Calculations on Cu2S5Y2Zn [Cm] with MACE-MPA-0+D3(BJ) (machine-learned potential) yield an atomic volume of 21 Å3/atom.